Computed values

HSE06 run on CdPb2ZnO4 (space group Imm2) (remark: doubtful: it relaxed to a cell whose proportions differ from the given one's by over 8%) finished: electron band mass = 0.38 m_0
PBEsol run on tin selenide (SnSe), 2D sheet finished: electron affinity χ = 3.51 eV
MS1 run on VSiGe (space group P3_112) (remark: doubtful: it includes the strain energy of another functional's geometry) finished: enthalpy of formation = -0.26 eV atom⁻¹
GAM run on Y2FeC (space group Immm), no spin finished: atomic volume = 20.4 A^3/atom
MACE-MPA-0 (machine-learned potential) run on HfV3C3Si (space group R3m) finished: atomic volume = 11.3 A^3/atom
HSE06 run on Nb2W3Ni (space group C2), at 8 GPa finished: electronic DOS in a window of about ±0.2 eV centered on the Fermi energy = 0.751 states/eV per atom
PBEsol run on Cs3K2AgSb2 (space group R-3m) (remark: doubtful) finished: reciprocal of the direction-averaged inverse hole effective mass = 1.174 m_0
rev-vdW-DF2 run on ZrNb2WS8 (space group P3m1) finished: enthalpy of formation = -1.18 eV atom⁻¹
optB86b-vdW run on Ta2NbRe4 (space group C2/m) finished: electronic DOS in a window of about ±0.2 eV centered on the Fermi energy = 0.631 states/eV per atom
DD-RSH-CAM run on Cu2CdHfSe4 (space group I-42m), +1% uniaxial strain along [001], other dimensions held finished: theoretical band gap Eg = 2.35 eV
rev-vdW-DF2 run on Zn3SiS2F6 (space group P-3m1) finished: atomic volume = 16.1 A^3/atom
PBEsol run on FeCoPt2Ni2 (space group P-6m2), at 6 GPa finished: volumetric strain = -2.360 %
HSE12 run on LaPdSb2 (space group P4/nmm) finished: electronic DOS in a window of about ±0.4 eV centered on the Fermi energy = 0.437 states/eV per atom
HSE06 run on Mg3Y2Co2 (space group Cmmm) finished: bulk elastic modulus = 57 GPa
PBEsol run on Pd2AsTe3 (space group P-3m1) finished: bulk elastic modulus = 72 GPa
HSE06 run on Y9Al3SO2 (space group P-3m1), +1.5% uniaxial strain along [0001] finished: theoretical band gap Eg = 0.00 eV
HSE06 run on La3AsS3 (space group P2_1/m) finished: lattice parameter along the a axis = 8.146 Å, cell length b = 4.336 Å, lattice parameter c = 11.68 Å, volumetric mass density = 4.814 g/cc, mean nearest-neighbour distance = 2.848 Å, conventional unit cell angle β = 100.5 °
r²SCAN+rVV10 run on Sn2Ge2SeTe3 (space group Pm) finished: reciprocal of the direction-averaged inverse hole effective mass = 0.328 m_0
HSE06 run on Mn3Fe3Pt2Ni2 (space group P4mm) finished: theoretical band gap Eg = 0.00 eV
r2SCAN run on LaAgO3 (space group Ama2) finished: reciprocal of the direction-averaged inverse hole effective mass = 2.137 m_0
r2SCAN run on Ba6Bi3N2 (space group I4/mmm), +1% uniaxial strain along [110] finished: lattice parameter along the a axis = 5.407 Å, lattice parameter c = 28.54 Å, volumetric mass density = 5.886 g/cc, mean nearest-neighbour distance = 2.909 Å, shortest bond length from Bi to its first coordination sphere = 3.644 Å, maximum distance from Bi to its first-shell neighbors = 4.308 Å
PBEsol run on gold (Au) (space group Fm-3m), +2.4% uniaxial strain along [110], other dimensions held finished: electronic DOS in a window of about ±0.2 eV centered on the Fermi energy = 0.287 states/eV per atom, mean magnitude of the group velocity on the Fermi surface = 13.33 10⁵ m/s
r²SCAN+rVV10 run on SnTa2Te5Se (space group Cm) finished: enthalpy of formation = -0.35 eV atom⁻¹
LDA run on Lu4ZrAg5 (space group P4/mmm), +5.4% shear strain between [001] and [110] finished: electronic DOS in a window of about ±0.2 eV centered on the Fermi energy = 0.785 states/eV per atom
HSE06 run on HgCoC4N4Se4 (space group I-4), +0.8% biaxial strain in the (001) plane finished: (001) out-of-plane strain = -1.038 %
TASK run on SnVMoS6 (space group P3m1) finished: electronic DOS in a window of about ±0.2 eV centered on the Fermi energy = 0.267 states/eV per atom, spin polarization around the Fermi energy = 52.36 %, maximum spin magnetic moment on a single atom = 1.494 μB
HSE06 run on NaBaAgHfS4 (space group I-4) finished: enthalpy of formation = -1.48 eV atom⁻¹
PBEsol+U run on SrCaNi4F12 (space group C2/m) finished: magnetization M = 0.44 μB/atom
MS-PBEl run on Ta2TiMo5 (space group I4/mmm) finished: enthalpy of formation = -0.15 eV atom⁻¹
PET-MAD-S 1.6 (machine-learned potential) run on Ba2LaNbO6 (space group C2/m), -3% uniaxial strain along [010] finished: energy relative to the unstrained structure = 6.482 meV atom⁻¹, uniaxial stress σ (positive in tension) = -4.311 GPa
LC-ωPBE run on CrO2Cl2 (space group P2_1) finished: theoretical minimum vertical band gap = 9.096 eV
HSE06 run on BeCdHgSe3 (space group P3m1), +1% biaxial strain in the (0001) plane, other dimensions held finished: theoretical band gap Eg = 1.20 eV